First-principles data

- Si (001) (2×1 phase, H-capped elsewhere), band of the rock of SiH3 bonded to Ge (2 modes per cell) at the reacting site after the step SiH3CH3(g) → SiH3* + CH3* (at the two atoms of one dimer (bare Si and bare Ge)), slab model with a cell area of 2.4 nm²: GGA-PBEsol (remark: not checked against measurements; the product may have lower forms) infrared intensity per cell for polarization perpendicular to the surface 0.6 km/mol
- amorphous SiO2 with 4.1 OH/nm², band of the N-C stretch of CH2 bonded to C and N (mixed with the N-C stretch of CH3 bonded to N; 2 modes per cell) at the reacting site after the step O-H* + O-Hf(NEtMe)3* → (O)2Hf(NEtMe)2* + HNEtMe (earlier: Hf(NEtMe)4 binds at O-H and loses NEtMe as HNEtMe), slab model with a cell area of 1.5 nm²: GGA-PBEsol (remark: not checked against measurements; one small patch, and a learned potential made the glass; the product may have lower forms) infrared intensity per cell for polarization perpendicular to the surface 2.7 km/mol
- β-Si3N4(10-10) with surface densities of 4.5 nm⁻² for NH2 and 4.5 nm⁻² for NH, band of the antisymmetric Si-N stretch of NH bonded to two Si (one mode per cell) at the reacting site after the step N-H* + SiMe3(NMe2) → N-SiMe3* + HNMe2, slab model with a cell area of 1.3 nm²: rev-vdW-DF2 (remark: not checked against measurements; the product may have lower forms) infrared intensity per cell for polarization perpendicular to the surface 150 km/mol
- Ru(0001) + 1/4 ML O (hcp hollows, 2×2), band of the antisymmetric Ru-C stretch of CH bonded to two C and Ru (the lower in wavenumber of 2 such; 3 modes per cell) at the reacting site after the step RuCp2 → C10H9Ru* + H* (RuCp2 dissociates at a C-H bond of a ring), slab model with a cell area of 1.0 nm²: r²SCAN+rVV10 (remark: not checked against measurements; the product may have lower forms) infrared intensity per cell for polarization perpendicular to the surface 3.3 km/mol